Simulation summary

compound & symmetry & functional & formation energy [eV per atom] \\
\hline
SrRhO$_{6}$I & P312, no. 149 & RPA@r²SCAN & -1.3 \\